| compound | symmetry | case | method | remark | ΔV_rel (q = +2, E_F = E_V) [Å^3] | relaxation volume for q = +2, E_F at the CBM [Å^3] |
|---|---|---|---|---|---|---|
| CuAu-I ordered InGaAs2 | P-4m2 | interstitial Ca, an ordered alloy, in the lowest form on its migration path | HSE06 | a rival form or path lies close; not checked against measurements | 27.1 | 60.4 |